With r²SCAN, we obtain for W on Hf's site in HfO2 [Pca21] (net spin 2 μB at charge 0 and 3 μB at charge -1) (remark: from an extrapolated curve; such values missed their lab check) a Franck–Condon relaxation energy in charge state -1 after a vertical transition from charge state 0 of 1.19 eV and a Huang–Rhys S of the final charge state -1 after a vertical transition at the geometry of charge state 0 of 48.
With HISS, we obtain for the Li_Ga–B_Ga pair in GaN (net magnetization 0 μB (q = 0), 1 μB (q = -1)) (remark: the same atoms are lower as another defect; a lower electronic state was found; such values missed their lab check) a Franck–Condon relaxation energy in charge state 0 after a vertical transition from charge state -1 of 1.88 eV.
Calculations on Mg on Si's site next to interstitial C in 4H-SiC [P63mc] (on the quasi-cubic site of Si, net spin 1 μB at charge +1 and 0 μB at charge 0, in a metastable form at charge +1) with r²SCAN (remark: one charge would lose its carrier to a band; such values missed their lab check) yield a Franck–Condon relaxation energy in charge state +1 after a vertical transition from charge state 0 of 0.17 eV, a Huang–Rhys S of the final charge state +1 after a vertical transition at the geometry of charge state 0 of 2.6, an effective mode energy in charge state +1, one-dimensional +1/0 configuration coordinate of 42 meV, a Franck–Condon relaxation energy in charge state 0 after a vertical transition from charge state +1 of 0.24 eV, a Huang–Rhys S of the final charge state 0 after a vertical transition at the geometry of charge state +1 of 3.6 and an effective mode energy in charge state 0, one-dimensional +1/0 configuration coordinate of 54 meV.
Calculations on interstitial Si in diamond cubic Si [Fd-3m] (net spin 0 μB at charge 0 and 1 μB at charge -1) with HISS (remark: such values missed their lab check) yield a Franck–Condon relaxation energy in charge state 0 after a vertical transition from charge state -1 of 0.07 eV, a Huang–Rhys S of the final charge state 0 after a vertical transition at the geometry of charge state -1 of 2.8, an effective mode energy in charge state 0, one-dimensional 0/-1 configuration coordinate of 24 meV, a Franck–Condon relaxation energy in charge state -1 after a vertical transition from charge state 0 of 0.06 eV, a Huang–Rhys S of the final charge state -1 after a vertical transition at the geometry of charge state 0 of 2.7 and an effective mode energy in charge state -1, one-dimensional 0/-1 configuration coordinate of 23 meV.